{"compound": "In2ClBr", "system": "2D slab, +1% in-plane biaxial strain", "method": "PBE", "remark": "doubtful", "electron affinity [eV]": 2.67}